- WMoTe4, Br-for-Te substitution (Br(Te)) (next to 2 Mo and 1 W) in a sheet, 12.5% Br substitution: PBEsol (remark: doubtful) E_vac − EF 4.09 eV
- Fe2Ni3 (space group C2/m): PBE mean atomic volume 11.2 A^3/atom
- (10-11)-oriented hcp rhodium metal surface (space group P63/mmc), 10.4 Å thick: MEAM (force field) surface energy γ 2.75 J/m2
- Tl2AlInSe4 (space group I-42m): rev-vdW-DF2 (remark: doubtful: the cell and its end members may not have kept one structure) energy relative to the composition-weighted average of TlInSe2 and TlAlSe2 in their I4/mcm forms 2.305 meV per atom
- GaAlN2 (space group P4/mmm): LDA theoretical min. direct gap 2.047 eV
- (001)-oriented Cr2TiS4 surface (space group C2/m), 15.8 Å thick: PBEsol surface energy γ 0.40 J/m2
- (010)-oriented gallium surface (space group Cmce), 11.6 Å thick: PBE+D3(BJ) (remark: doubtful: it includes the strain energy of another functional's geometry) surface energy γ 1.08 J/m2 [measured: Ga (Cmce): mean surface energy 0.77 J/m² (293 K)]
- Zr8CN7 (space group C2/m): PBEsol DOS within ~0.4 eV of EF 0.304 states/eV per atom
- In2Ga2SSe3 (space group P3m1), Pb substituting for In (site 1 of 2), 25% Pb: PBE+D3(BJ) (remark: doubtful) total magnetic moment per cell 0.219 μB, maximum atom-resolved spin moment 0.042 μB
- (0001)-oriented iron(III) oxide surface (space group R-3c), 4.4 Å thick: rigid-ion Morse (force field) surface energy γ 3.64 J/m2 [measured: Fe2O3 (haematite, R-3c): mean surface energy 1.357 J/m² (surface free energy in vacuo)]
- rhombohedral antimony (space group R-3m), neutral H interstitial defect (H(i)), calculated in a cell of 32 atoms: PBE (remark: doubtful) DOS within ~0.4 eV of EF 0.255 states/eV per atom
- 1T'-molybdenum ditelluride, In-for-Mo substitution (In(Mo)) (site 1 of 2), 25% In substitution: PBE+D3(BJ) DOS within ~0.4 eV of EF 0.497 states/eV per atom
- HfTiB4 (space group Immm): RPBE (remark: doubtful: it includes the strain energy of another functional's geometry) energy relative to the composition-weighted average of TiB2 and HfB2 in their P6/mmm forms 26.60 meV per atom
- TaVRu2 (space group P4/mmm): PBE (remark: doubtful: it includes the strain energy of another functional's geometry) formation enthalpy -0.27 eV per atom
- cuprite copper(I) oxide, neutral F interstitial defect (F(i)), calculated in a cell of 24 atoms: PBE (remark: doubtful: the moment doesn't fit the electron count, so bands are partly filled on this k-mesh) theoretical largest Eg near the Fermi energy 0.262 eV, theoretical energy gap between occupied and unoccupied states 0.000 eV [measured: undoped Cu2O (cuprite, Pn-3m): band gap 2.0 eV]
- PbCdTe2 (space group R-3m), neutral Pb interstitial, 28-atom cell: r2SCAN (remark: doubtful) DOS within ~0.4 eV of EF 0.221 states/eV per atom
- Bi2OS2 (space group P4/nmm), two-dimensional (2D) nanosheet, layer number N = 1: LDA ionization potential 5.35 eV
- CdP2SnS6 (space group R-3): HSE06@PBE theoretical band-gap energy 2.12 eV
- (100)-oriented TaSiAs surface (space group P4/nmm), 7.0 Å thick: PBE DOS within ~0.2 eV of EF 0.643 states/eV per atom
- (11-20)-oriented PdNi surface (space group R-3m), 4.0 Å thick: LDA E_vac − EF 4.77 eV
- WMo3S8 (space group Cm), sheet, 1 layer: r2SCAN+rVV10 ionization potential 6.10 eV
- Janus PtSSe (space group P3m1), sheet, 3 layers: r2SCAN (remark: doubtful) E_vac − EF 5.83 eV
- TaNb3O8 (space group Cmmm): SevenNet-l3i5 (machine-learned potential) formation enthalpy -2.46 eV per atom
- Janus SnSSe, two-dimensional (2D) nanosheet, layer number N = 1: HSE06@PBE (remark: doubtful) electron affinity (EA) 5.18 eV